Computed values

| crystal | space group | system | method | calculated band gap [eV] | observed |
|---|---|---|---|---|---|
| tetragonal scheelite NaO4I | - | at p = 12 GPa | HSE06@PBE | 3.8 | - |
| zinc-blende GaN | F-43m | - | vdW-DF-C09 | 1.7 | band gap = 3.3 eV (zincblende, 0 K, direct) |